r2SCAN run on CoSi2 [#225], (111) cleavage through a layer of substitutional P on Si sites, fluorite-type structure, 2.05 P per nm² (1 per 4 primitive surface cells), charge-neutral cell, cleaved between atomic planes 1.53 Å apart, Si-terminated on both sides (remark: not checked against measurements) finished: change in rigid work of separation per P atom relative to the pure crystal = -0.95 eV, maximum traction under rigid separation = 29.4 GPa, relative shift of the maximum traction from the pure-crystal value = -4.3 %
PBEsol on rescaled r²SCAN geometries run on Rh [#225], (111) cleavage through a layer of substitutional P on Rh sites, 4.0 P atoms/nm² (1 per 4 primitive surface cells), charge-neutral supercell, cleaved between atomic layers 2.19 Å apart (remark: not checked against measurements) finished: change in rigid work of separation per P atom relative to the pure crystal = -1.06 eV, rigid-block cohesive strength estimated at the separation of maximum traction in r2SCAN = 32.7 GPa, relative shift of the maximum traction from the pure-crystal value, estimated at the opening of maximum traction in r2SCAN = -13.5 %